First-principles data

transition-state theory on rev-vdW-DF2//r²SCAN+rVV10 predicts that (1,3-cyclohexadiene)(p-cymene)ruthenium adsorbed on a full inhibitor layer of (dimethylamino)trimethylsilane (bound by SiMe3(NMe2) → SiC5H14N* + ½ H2; 1.9 per nm²), less one molecule per cell, on bare Ru(0001) surface (A = 1.57 nm² per cell) (remark: not checked against measurements; with estimated vibrations) has an Arrhenius activation energy of molecular desorption at 250 °C of 1.78 eV, a log10 of the rate coefficient for molecular desorption in s⁻¹ at 150 °C of -1.4, a log10 of the rate coefficient for molecular desorption in s⁻¹ at 250 °C of 2.6 and a log10 of the rate coefficient for molecular desorption in s⁻¹ at 350 °C of 5.4.
transition-state theory on r²SCAN+rVV10 predicts that tetrakis(dimethylamido)hafnium adsorbed on a full inhibitor layer of methanesulfonic acid (bound by MeSO3H → CH3SO3* + ½ H2; 6.1 per nm²) on bare W(110) surface (A = 1.48 nm² per cell) (remark: not checked against measurements; with estimated vibrations) has an Arrhenius activation energy of molecular desorption at 250 °C of 0.68 eV, a log10 of the attempt frequency for molecular desorption in s⁻¹ at 250 °C of 19.1, a log10 of the rate coefficient for molecular desorption in s⁻¹ at 150 °C of 11.0 and a log10 of the rate coefficient for molecular desorption in s⁻¹ at 250 °C of 12.5.
transition-state theory on rev-vdW-DF2//r²SCAN+rVV10 predicts that (cyclopentadienyl)tris(dimethylamido)hafnium adsorbed on a full inhibitor layer of pivalic acid (bound by tBuCOOH + OH* → C5H9O2* + H2O; 2.8 per nm²) on amorphous SiO2 surface bearing 4.1 OH groups per nm² (A = 1.45 nm² per cell) (remark: not checked against measurements; one patch of a glass that a learned potential made; the slab has a lower form; with estimated vibrations) has an Arrhenius activation energy of molecular desorption at 250 °C of 0.72 eV, a log10 of the rate coefficient for molecular desorption in s⁻¹ at 150 °C of 10.5 and a log10 of the rate coefficient for molecular desorption in s⁻¹ at 250 °C of 12.2.
transition-state theory on optB88-vdW//r²SCAN+rVV10 predicts that bis(ethylbenzene)molybdenum adsorbed on a full inhibitor layer of acetylacetone (enol) (bound by Hacac → C5H7O2* + ½ H2; 3.4 per nm²), less one molecule per cell, on TiN (100), bare (A = 1.78 nm² per cell) (remark: not checked against measurements; its electronic state is in doubt; with estimated vibrations) has an Arrhenius activation energy of molecular desorption at 250 °C of 0.84 eV, a log10 of the rate coefficient for molecular desorption in s⁻¹ at 150 °C of 8.4, a log10 of the rate coefficient for molecular desorption in s⁻¹ at 250 °C of 10.3 and a log10 of the rate coefficient for molecular desorption in s⁻¹ at 350 °C of 11.6.